| Crystal | System | Functional | Remark | Quadrupole coupling C_Q of ⁷¹Ga [MHz] | Field-gradient asymmetry η |
|---|---|---|---|---|---|
| non-crystalline InGaZnO4 formed by cooling at 270 kelvin per picosecond | Ga atom (bonded to 4 O; to 5 O without the defect; 3.88 Å from the defect) at interstitial H (charge -1; as H on metal; nearest metals Zn at 1.6 Å, In at 2.1 Å, Ga at 2.3 Å, Ga at 2.9 Å and Ga at 3.0 Å) | r2SCAN | such values missed their lab check; a learned potential made the glass; usually not the lowest form at this charge | 19.1 | 0.11 |